When the OH⁻-mediated cleavage of the Si–N bond in the Si-rich SiN_x cluster Si(SiH3)2(NH2)–NHSiH3 in aqueous solution (3 further explicit waters, etchant at 1 mol/L, associative path) is calculated with ωB97M-V/SMD//B3LYP-D4 (remark: this method missed its lab check; ωB97M-V's Si-N barriers are far below those from measured etch rates), the gas-phase electronic part of the Gibbs energy barrier at 25 °C is -94.5 kJ/mol, the continuum solvation part of the Gibbs energy barrier at 25 °C is 72.7 kJ/mol, the zero-point part of the Gibbs energy barrier at 25 °C is 14.9 kJ/mol, the thermal enthalpy part of the Gibbs energy barrier at 25 °C is -4.7 kJ/mol and the entropic (-TΔS) part of the Gibbs energy barrier at 25 °C is 65.7 kJ/mol.

When hydrolysis of the Si–O bond in the SiO2 cluster model Si(OH)3-OSi(OSiH3)3 by H2O in aqueous solution (3 further explicit waters, in pure water, associative path) is calculated with ωB97M-V/SMD//B3LYP-D4 (remark: this method missed its lab check), the gas-phase electronic part of the Gibbs energy barrier at 25 °C is -5.3 kJ/mol, the continuum solvation part of the Gibbs energy barrier at 25 °C is 16.4 kJ/mol, the zero-point part of the Gibbs energy barrier at 25 °C is 8.9 kJ/mol, the thermal enthalpy part of the Gibbs energy barrier at 25 °C is -7.1 kJ/mol and the entropic (-TΔS) part of the Gibbs energy barrier at 25 °C is 64.2 kJ/mol.

When W–O bond scission in aqueous WO2(OH)-OWO2OH, a molecular model of WO3, by H2O with the aid of NH3 (3 further explicit waters, etchant at 1 mol/L, hydrolysis) is calculated with ωB97M-V/SMD//B3LYP-D4 (remark: this method missed its lab check; the vibrations don't confirm a saddle; the metal has fewer neighbors than in many solids, so may react far more easily than its film; the metal may hold too few waters; ωB97M-V's barriers on metals are below measured ones; forms with a further bridge, which can be much lower, were left out), the gas-phase electronic part of the Gibbs energy barrier at 25 °C is 97.2 kJ/mol, the continuum solvation part of the Gibbs energy barrier at 25 °C is -50.1 kJ/mol, the zero-point part of the Gibbs energy barrier at 25 °C is -4.3 kJ/mol, the thermal enthalpy part of the Gibbs energy barrier at 25 °C is -1.7 kJ/mol and the entropic (-TΔS) part of the Gibbs energy barrier at 25 °C is 3.1 kJ/mol.

We ran ωB97M-V/SMD//B3LYP-D4 on Si-O bond breaking by HF2⁻(aq) in SiO2 modeled as a Si(OSiH3)F2-OSiH3 cluster (2 further explicit waters, etchant at 1 mol/L, associative path) (remark: this method missed its lab check) and found that its gas-phase electronic part of the Gibbs energy barrier at 25 °C is -37.5 kJ/mol, its continuum solvation part of the Gibbs energy barrier at 25 °C is -8.1 kJ/mol, its zero-point part of the Gibbs energy barrier at 25 °C is 9.6 kJ/mol, its thermal enthalpy part of the Gibbs energy barrier at 25 °C is -4.3 kJ/mol and its entropic (-TΔS) part of the Gibbs energy barrier at 25 °C is 65.8 kJ/mol.

We ran ωB97M-V/SMD//B3LYP-D4 on the aqueous cleavage of the Si-C bond of Si(OH)3-CH3 (a cluster model of a low-k organosilicate) by F⁻ (4 further explicit waters, etchant at 1 mol/L, associative path) (remark: this method missed its lab check) and found that its gas-phase electronic part of the Gibbs energy barrier at 25 °C is 17.4 kJ/mol, its continuum solvation part of the Gibbs energy barrier at 25 °C is 82.5 kJ/mol, its zero-point part of the Gibbs energy barrier at 25 °C is 2.8 kJ/mol, its thermal enthalpy part of the Gibbs energy barrier at 25 °C is -3.2 kJ/mol and its entropic (-TΔS) part of the Gibbs energy barrier at 25 °C is 59.8 kJ/mol.

When the aqueous cleavage of the Si-N bond of SiH(OH)2-NHSiH3 (a cluster model of silicon nitride) by H2PO4⁻ (3 further explicit waters, etchant at 1 mol/L, associative path) is calculated with ωB97M-V/SMD//B3LYP-D4 (remark: this method missed its lab check; ωB97M-V's Si-N barriers are far below those from measured etch rates), the gas-phase electronic part of the Gibbs energy barrier at 25 °C is -108.5 kJ/mol, the continuum solvation part of the Gibbs energy barrier at 25 °C is 94.1 kJ/mol, the zero-point part of the Gibbs energy barrier at 25 °C is 15.1 kJ/mol, the thermal enthalpy part of the Gibbs energy barrier at 25 °C is -3.2 kJ/mol and the entropic (-TΔS) part of the Gibbs energy barrier at 25 °C is 60.6 kJ/mol.

When the aqueous cleavage of the Zn-O bond of Zn(OH)(H2O)2-OZn(OH)(H2O)2 (a cluster model of an oxide of In, Ga, Zn or Sn, such as IGZO or ITO) by NH2OH (by its O) (3 further explicit waters, etchant at 1 mol/L, a path on which the metal first binds the new group) is calculated with ωB97M-V/SMD//B3LYP-D4 (remark: this method missed its lab check; the metal has fewer neighbors than in many solids, so may react far more easily than its film; the metal may hold too few waters; ωB97M-V's barriers on metals are below measured ones; forms with a further bridge, which can be much lower, were left out), the gas-phase electronic part of the Gibbs energy barrier at 25 °C is 8.7 kJ/mol, the continuum solvation part of the Gibbs energy barrier at 25 °C is 25.2 kJ/mol, the zero-point part of the Gibbs energy barrier at 25 °C is -0.6 kJ/mol, the thermal enthalpy part of the Gibbs energy barrier at 25 °C is -3.3 kJ/mol and the entropic (-TΔS) part of the Gibbs energy barrier at 25 °C is 6.2 kJ/mol.

When aqueous Hf-O scission with H3PO4 as the etching species (Hf(OH)3-OHf(OH)3 cluster for HfO2) (no further explicit waters, etchant at 1 mol/L, a path on which the metal first binds the new group) is calculated with ωB97M-V/SMD//B3LYP-D4 (remark: this method missed its lab check; the metal has fewer neighbors than in many solids, so may react far more easily than its film; the metal may hold too few waters; ωB97M-V's barriers on metals are below measured ones; forms with a further bridge, which can be much lower, were left out), the gas-phase electronic part of the Gibbs energy barrier at 25 °C is 95.1 kJ/mol, the continuum solvation part of the Gibbs energy barrier at 25 °C is -28.8 kJ/mol, the zero-point part of the Gibbs energy barrier at 25 °C is -3.1 kJ/mol, the thermal enthalpy part of the Gibbs energy barrier at 25 °C is -2.5 kJ/mol and the entropic (-TΔS) part of the Gibbs energy barrier at 25 °C is 4.1 kJ/mol.

When cleavage of the Ge-Ge linkage in Ge(OGeH3)2(GeH3)-GeH3, a cluster model of Ge beneath its native oxide, by aqueous OH⁻ (3 further explicit waters, etchant at 1 mol/L, associative path) is calculated with ωB97M-V/SMD//B3LYP-D4 (remark: this method missed its lab check; ωB97M-V's barriers for Ge and SiGe are far above those from measured etch rates), the gas-phase electronic part of the Gibbs energy barrier at 25 °C is -70.6 kJ/mol, the continuum solvation part of the Gibbs energy barrier at 25 °C is 80.2 kJ/mol, the zero-point part of the Gibbs energy barrier at 25 °C is 1.3 kJ/mol, the thermal enthalpy part of the Gibbs energy barrier at 25 °C is -3.2 kJ/mol and the entropic (-TΔS) part of the Gibbs energy barrier at 25 °C is 64.2 kJ/mol.

When the cleavage of the Si-N bond in Si(NHSiH3)(NH2)2-NH2 (Si3N4 cluster model) by aqueous F⁻ in the presence of NH4⁺ (3 further explicit waters, etchant at 1 mol/L, its parts already together, associative path) is calculated with ωB97M-V/SMD//B3LYP-D4 (remark: this method missed its lab check; ωB97M-V's Si-N barriers are far below those from measured etch rates), the gas-phase electronic part of the Gibbs energy barrier at 25 °C is -46.8 kJ/mol, the continuum solvation part of the Gibbs energy barrier at 25 °C is 25.9 kJ/mol, the zero-point part of the Gibbs energy barrier at 25 °C is 8.1 kJ/mol, the thermal enthalpy part of the Gibbs energy barrier at 25 °C is 2.0 kJ/mol and the entropic (-TΔS) part of the Gibbs energy barrier at 25 °C is 46.9 kJ/mol.

When H2PO4⁻-promoted hydrolytic scission of the Si–N bond of the Si3N4 model cluster Si(NH2)3-N(SiH3)2 in water (3 further explicit waters, etchant at 1 mol/L, associative path) is calculated with ωB97M-V/SMD//B3LYP-D4 (remark: this method missed its lab check; another of the molecules may react from a side branch more easily; a lower path may exist; ωB97M-V's Si-N barriers are far below those from measured etch rates), the gas-phase electronic part of the Gibbs energy barrier at 25 °C is 211.1 kJ/mol, the continuum solvation part of the Gibbs energy barrier at 25 °C is -223.7 kJ/mol, the zero-point part of the Gibbs energy barrier at 25 °C is 11.2 kJ/mol, the thermal enthalpy part of the Gibbs energy barrier at 25 °C is 0.9 kJ/mol and the entropic (-TΔS) part of the Gibbs energy barrier at 25 °C is 51.3 kJ/mol.

When acid hydrolysis of the Hf–O bond in the HfO2 cluster model Hf(OH)3-OHf(OH)3 by aqueous H3O⁺ (6 further explicit waters, etchant at 1 mol/L, hydrolysis) is calculated with ωB97M-V/SMD//B3LYP-D4 (remark: this method missed its lab check; the metal has fewer neighbors than in many solids, so may react far more easily than its film; the metal may hold too few waters; ωB97M-V's barriers on metals are below measured ones; forms with a further bridge, which can be much lower, were left out), the gas-phase electronic part of the Gibbs energy barrier at 25 °C is 146.7 kJ/mol, the continuum solvation part of the Gibbs energy barrier at 25 °C is -87.5 kJ/mol, the zero-point part of the Gibbs energy barrier at 25 °C is 1.2 kJ/mol, the thermal enthalpy part of the Gibbs energy barrier at 25 °C is -1.6 kJ/mol and the entropic (-TΔS) part of the Gibbs energy barrier at 25 °C is 3.6 kJ/mol.

When the aqueous Sc(OH)F(H2O)-OSc(OH)2(H2O) + HF + H3O⁺ reaction (Sc–O cleavage, Sc2O3 cluster model) (3 further explicit waters, etchant at 1 mol/L, its parts already together, a path on which the metal first binds the new group) is calculated with ωB97M-V/SMD//B3LYP-D4 (remark: this method missed its lab check; another path, with a much lower barrier, may be taken instead; the metal has fewer neighbors than in many solids, so may react far more easily than its film; the metal may hold too few waters; ωB97M-V's barriers on metals are below measured ones; forms with a further bridge, which can be much lower, were left out), the gas-phase electronic part of the Gibbs energy barrier at 25 °C is 15.8 kJ/mol, the continuum solvation part of the Gibbs energy barrier at 25 °C is 38.5 kJ/mol, the zero-point part of the Gibbs energy barrier at 25 °C is -8.5 kJ/mol, the thermal enthalpy part of the Gibbs energy barrier at 25 °C is 1.5 kJ/mol and the entropic (-TΔS) part of the Gibbs energy barrier at 25 °C is -3.3 kJ/mol.

We ran ωB97M-V/SMD//B3LYP-D4 on the aqueous oxidation of the Si-H bond of Si(OH)-H on an edge of a ten-atom cage cut from silicon and capped with H, as on a (100) face (a cluster model of silicon) by ClO⁻ (3 further explicit waters, etchant at 1 mol/L, multistep oxidation) (remark: this method missed its lab check; only the oxidant's O transfer was searched, and its Cl transfer may be much faster) and found that its gas-phase electronic part of the Gibbs energy barrier at 25 °C is -71.5 kJ/mol, its continuum solvation part of the Gibbs energy barrier at 25 °C is 76.4 kJ/mol, its zero-point part of the Gibbs energy barrier at 25 °C is 3.2 kJ/mol, its thermal enthalpy part of the Gibbs energy barrier at 25 °C is 1.3 kJ/mol and its entropic (-TΔS) part of the Gibbs energy barrier at 25 °C is 56.0 kJ/mol.

When aqueous HF/H3O⁺ cleavage of the Si-H bond in Si(OH)3-H (3 further explicit waters, etchant at 1 mol/L, its parts already together, associative path) is calculated with ωB97M-V/SMD//B3LYP-D4 (remark: this method missed its lab check), the gas-phase electronic part of the Gibbs energy barrier at 25 °C is -27.8 kJ/mol, the continuum solvation part of the Gibbs energy barrier at 25 °C is 33.2 kJ/mol, the zero-point part of the Gibbs energy barrier at 25 °C is 13.8 kJ/mol, the thermal enthalpy part of the Gibbs energy barrier at 25 °C is -2.1 kJ/mol and the entropic (-TΔS) part of the Gibbs energy barrier at 25 °C is 55.7 kJ/mol.

When aqueous Ga-P scission with HF as the etching species (Ga(OH)2(H2O)-PH2 cluster for GaP) (3 further explicit waters, etchant at 1 mol/L, direct path with no adduct) is calculated with ωB97M-V/SMD//B3LYP-D4 (remark: this method missed its lab check; the metal has fewer neighbors than in many solids, so may react far more easily than its film; the metal may hold too few waters; ωB97M-V's barriers on metals are below measured ones), the gas-phase electronic part of the Gibbs energy barrier at 25 °C is 127.9 kJ/mol, the continuum solvation part of the Gibbs energy barrier at 25 °C is -36.9 kJ/mol, the zero-point part of the Gibbs energy barrier at 25 °C is -16.0 kJ/mol, the thermal enthalpy part of the Gibbs energy barrier at 25 °C is -0.2 kJ/mol and the entropic (-TΔS) part of the Gibbs energy barrier at 25 °C is 0.6 kJ/mol.

We ran ωB97M-V/SMD//B3LYP-D4 on the oxidation of Si(OH)3–Ge(GeH3)3 (SiGe model cluster) at the Si–Ge bond by CH3COOOH(aq) (3 further explicit waters, etchant at 1 mol/L, multistep oxidation) (remark: this method missed its lab check; ωB97M-V's barriers for Ge and SiGe are far above those from measured etch rates) and found that its gas-phase electronic part of the Gibbs energy barrier at 25 °C is -2.4 kJ/mol, its continuum solvation part of the Gibbs energy barrier at 25 °C is 4.7 kJ/mol, its zero-point part of the Gibbs energy barrier at 25 °C is 7.0 kJ/mol, its thermal enthalpy part of the Gibbs energy barrier at 25 °C is -1.5 kJ/mol and its entropic (-TΔS) part of the Gibbs energy barrier at 25 °C is 60.5 kJ/mol.

When the aqueous cleavage of the Sn-O bond of Sn(OH)-OSnOH (a cluster model of SnO) by acid hydrolysis with H3O⁺ (3 further explicit waters, etchant at 1 mol/L, hydrolysis) is calculated with ωB97M-V/SMD//B3LYP-D4 (remark: this method missed its lab check; rough, as its top isn't a saddle; the metal has fewer neighbors than in many solids, so may react far more easily than its film; the metal may hold too few waters; ωB97M-V's barriers on metals are below measured ones; forms with a further bridge, which can be much lower, were left out), the gas-phase electronic part of the Gibbs energy barrier at 25 °C is 63.5 kJ/mol, the continuum solvation part of the Gibbs energy barrier at 25 °C is -17.9 kJ/mol, the zero-point part of the Gibbs energy barrier at 25 °C is -6.2 kJ/mol, the thermal enthalpy part of the Gibbs energy barrier at 25 °C is -0.1 kJ/mol and the entropic (-TΔS) part of the Gibbs energy barrier at 25 °C is -1.0 kJ/mol.

When the In(OH)2(H2O)-PH2 + Br2 reaction in water (In–P bond oxidation, cluster model of InP) (3 further explicit waters, etchant at 1 mol/L, multistep oxidation) is calculated with ωB97M-V/SMD//B3LYP-D4 (remark: this method missed its lab check; rough, as its top isn't a saddle; the metal has fewer neighbors than in many solids, so may react far more easily than its film; the metal may hold too few waters; ωB97M-V's barriers on metals are below measured ones), the gas-phase electronic part of the Gibbs energy barrier at 25 °C is -163.1 kJ/mol, the continuum solvation part of the Gibbs energy barrier at 25 °C is 100.9 kJ/mol, the zero-point part of the Gibbs energy barrier at 25 °C is 9.9 kJ/mol, the thermal enthalpy part of the Gibbs energy barrier at 25 °C is -5.1 kJ/mol and the entropic (-TΔS) part of the Gibbs energy barrier at 25 °C is 67.5 kJ/mol.

When the aqueous cleavage of the Si-O bond of SiH(SiH3)2-OH (a cluster model of silicon) by acid hydrolysis with H3O⁺ (3 further explicit waters, etchant at 1 mol/L, associative path) is calculated with ωB97M-V/SMD//B3LYP-D4 (remark: this method missed its lab check; probably too high, as the hydronium must stay beside the bond), the gas-phase electronic part of the Gibbs energy barrier at 25 °C is -43.7 kJ/mol, the continuum solvation part of the Gibbs energy barrier at 25 °C is 38.9 kJ/mol, the zero-point part of the Gibbs energy barrier at 25 °C is 4.5 kJ/mol, the thermal enthalpy part of the Gibbs energy barrier at 25 °C is -2.1 kJ/mol and the entropic (-TΔS) part of the Gibbs energy barrier at 25 °C is 56.0 kJ/mol.

We ran ωB97M-V/SMD//B3LYP-D4 on the aqueous Al(OH)2(H2O)-OAl(OH)2(H2O) + H2O2 reaction (Al–O cleaved, etchant O–O bond preserved, Al2O3 cluster model) (3 further explicit waters, etchant at 1 mol/L, a path on which the metal first binds the new group) (remark: this method missed its lab check; the metal has fewer neighbors than in many solids, so may react far more easily than its film; the metal may hold too few waters; ωB97M-V's barriers on metals are below measured ones; forms with a further bridge, which can be much lower, were left out) and found that its gas-phase electronic part of the Gibbs energy barrier at 25 °C is 36.5 kJ/mol, its continuum solvation part of the Gibbs energy barrier at 25 °C is 10.4 kJ/mol, its zero-point part of the Gibbs energy barrier at 25 °C is -2.6 kJ/mol and its thermal enthalpy part of the Gibbs energy barrier at 25 °C is -4.8 kJ/mol.

We ran ωB97M-V/SMD//B3LYP-D4 on the aqueous cleavage of the Si-N bond of Si(SiH3)2(NH2)-NHSiH3 (a cluster model of silicon-rich nitride) by water (helped by H3PO4) (3 further explicit waters, etchant at 1 mol/L, associative path) (remark: this method missed its lab check; probably overstates the barrier, as another protonated group would leave first; ωB97M-V's Si-N barriers are far below those from measured etch rates) and found that its gas-phase electronic part of the Gibbs energy barrier at 25 °C is 103.1 kJ/mol, its continuum solvation part of the Gibbs energy barrier at 25 °C is -70.9 kJ/mol, its zero-point part of the Gibbs energy barrier at 25 °C is 0.3 kJ/mol, its thermal enthalpy part of the Gibbs energy barrier at 25 °C is -3.6 kJ/mol and its entropic (-TΔS) part of the Gibbs energy barrier at 25 °C is 8.0 kJ/mol.

When acidic Sn–N hydrolysis of Sn(OH)3-NHSn(OH)3 (oxidized Sn nitride surface cluster) with H3O⁺(aq) (3 further explicit waters, etchant at 1 mol/L, hydrolysis) is calculated with ωB97M-V/SMD//B3LYP-D4 (remark: this method missed its lab check; rough, as its top isn't a saddle; the metal has fewer neighbors than in many solids, so may react far more easily than its film; the metal may hold too few waters; ωB97M-V's barriers on metals are below measured ones; forms with a further bridge, which can be much lower, were left out), the gas-phase electronic part of the Gibbs energy barrier at 25 °C is 44.0 kJ/mol, the continuum solvation part of the Gibbs energy barrier at 25 °C is 24.5 kJ/mol, the zero-point part of the Gibbs energy barrier at 25 °C is -4.0 kJ/mol, the thermal enthalpy part of the Gibbs energy barrier at 25 °C is -2.6 kJ/mol and the entropic (-TΔS) part of the Gibbs energy barrier at 25 °C is 5.0 kJ/mol.

When the aqueous cleavage of the Si-O bond of Si(CH=CH2)(CH3)2-OSiH3 (a cluster model of a silylated oxide or low-k film) by HF (3 further explicit waters, etchant at 1 mol/L, associative path) is calculated with ωB97M-V/SMD//B3LYP-D4 (remark: this method missed its lab check), the gas-phase electronic part of the Gibbs energy barrier at 25 °C is 77.9 kJ/mol, the continuum solvation part of the Gibbs energy barrier at 25 °C is -39.0 kJ/mol, the zero-point part of the Gibbs energy barrier at 25 °C is 4.8 kJ/mol, the thermal enthalpy part of the Gibbs energy barrier at 25 °C is -2.3 kJ/mol and the entropic (-TΔS) part of the Gibbs energy barrier at 25 °C is 57.1 kJ/mol.

We ran ωB97M-V/SMD//B3LYP-D4 on hydrolysis of the Si–O bond in the SiO2 cluster model Si(OH)F2-OSiH3 by H2O in aqueous solution (1 further explicit water, in pure water, associative path) (remark: this method missed its lab check) and found that its gas-phase electronic part of the Gibbs energy barrier at 25 °C is 81.5 kJ/mol, its continuum solvation part of the Gibbs energy barrier at 25 °C is -70.7 kJ/mol, its zero-point part of the Gibbs energy barrier at 25 °C is 11.4 kJ/mol, its thermal enthalpy part of the Gibbs energy barrier at 25 °C is -5.6 kJ/mol and its entropic (-TΔS) part of the Gibbs energy barrier at 25 °C is 47.0 kJ/mol.

We ran ωB97M-V/SMD//B3LYP-D4 on oxidation of Si(SiH3)F2-H at its Si-H bond by CH3C(O)OOH with added HF in aqueous solution (cluster model of Si) (3 further explicit waters, etchant at 1 mol/L, its parts already together, multistep oxidation) (remark: this method missed its lab check) and found that its gas-phase electronic part of the Gibbs energy barrier at 25 °C is 51.6 kJ/mol, its continuum solvation part of the Gibbs energy barrier at 25 °C is -22.9 kJ/mol, its zero-point part of the Gibbs energy barrier at 25 °C is -1.0 kJ/mol, its thermal enthalpy part of the Gibbs energy barrier at 25 °C is 0.0 kJ/mol and its entropic (-TΔS) part of the Gibbs energy barrier at 25 °C is 50.0 kJ/mol.

We ran ωB97M-V/SMD//B3LYP-D4 on the aqueous cleavage of the Si-N bond of the silicon oxynitride cluster model Si(OSiH3)(NH2)2-NHSiH3 by two HF (3 further explicit waters, etchant at 1 mol/L, its parts already together, associative path) (remark: this method missed its lab check; probably overstates the barrier, as another protonated group would leave first; another path, with a much lower barrier, may be taken instead; ωB97M-V's Si-N barriers are far below those from measured etch rates) and found that its gas-phase electronic part of the Gibbs energy barrier at 25 °C is 54.1 kJ/mol, its continuum solvation part of the Gibbs energy barrier at 25 °C is -32.6 kJ/mol, its zero-point part of the Gibbs energy barrier at 25 °C is -3.5 kJ/mol, its thermal enthalpy part of the Gibbs energy barrier at 25 °C is -6.7 kJ/mol and its entropic (-TΔS) part of the Gibbs energy barrier at 25 °C is 13.8 kJ/mol.

We ran ωB97M-V/SMD//B3LYP-D4 on Si-O bond cleavage in the borosilicate glass cluster model Si(OH)3-OB(OH)2 by HF together with HCl in aqueous solution (3 further explicit waters, etchant at 1 mol/L, its parts already together, associative path) (remark: this method missed its lab check) and found that its gas-phase electronic part of the Gibbs energy barrier at 25 °C is -74.7 kJ/mol, its continuum solvation part of the Gibbs energy barrier at 25 °C is 50.1 kJ/mol, its zero-point part of the Gibbs energy barrier at 25 °C is 18.1 kJ/mol, its thermal enthalpy part of the Gibbs energy barrier at 25 °C is -3.4 kJ/mol and its entropic (-TΔS) part of the Gibbs energy barrier at 25 °C is 61.3 kJ/mol.

When Si–N bond cleavage by aqueous H2F3⁻ in the silicon nitride cluster model Si(OH)2F-NHSiH3 (3 further explicit waters, etchant at 1 mol/L, associative path) is calculated with ωB97M-V/SMD//B3LYP-D4 (remark: this method missed its lab check; ωB97M-V's Si-N barriers are far below those from measured etch rates), the gas-phase electronic part of the Gibbs energy barrier at 25 °C is -59.4 kJ/mol, the continuum solvation part of the Gibbs energy barrier at 25 °C is 33.6 kJ/mol, the zero-point part of the Gibbs energy barrier at 25 °C is 11.7 kJ/mol, the thermal enthalpy part of the Gibbs energy barrier at 25 °C is -0.1 kJ/mol and the entropic (-TΔS) part of the Gibbs energy barrier at 25 °C is 55.6 kJ/mol.

When cleavage of the ring SiH(OH)(SiH2)5 at its SiH(OH)-SiH2 Si-Si bond by HF2⁻ in water, as a cluster model for amorphous silicon (3 further explicit waters, etchant at 1 mol/L, associative path) is calculated with ωB97M-V/SMD//B3LYP-D4 (remark: this method missed its lab check), the gas-phase electronic part of the Gibbs energy barrier at 25 °C is -104.3 kJ/mol, the continuum solvation part of the Gibbs energy barrier at 25 °C is 95.0 kJ/mol, the zero-point part of the Gibbs energy barrier at 25 °C is 7.3 kJ/mol, the thermal enthalpy part of the Gibbs energy barrier at 25 °C is 0.3 kJ/mol and the entropic (-TΔS) part of the Gibbs energy barrier at 25 °C is 53.2 kJ/mol.

We ran ωB97M-V/SMD//B3LYP-D4 on Ge–Si oxidation by ClO⁻(aq) in SiGe modeled as the Ge(SiH3)3-SiH3 cluster (3 further explicit waters, etchant at 1 mol/L, multistep oxidation) (remark: this method missed its lab check; only the oxidant's O transfer was searched, and its Cl transfer may be much faster; ωB97M-V's barriers for Ge and SiGe are far above those from measured etch rates) and found that its gas-phase electronic part of the Gibbs energy barrier at 25 °C is -79.1 kJ/mol, its continuum solvation part of the Gibbs energy barrier at 25 °C is 59.5 kJ/mol, its zero-point part of the Gibbs energy barrier at 25 °C is 10.3 kJ/mol, its thermal enthalpy part of the Gibbs energy barrier at 25 °C is -2.8 kJ/mol and its entropic (-TΔS) part of the Gibbs energy barrier at 25 °C is 63.7 kJ/mol.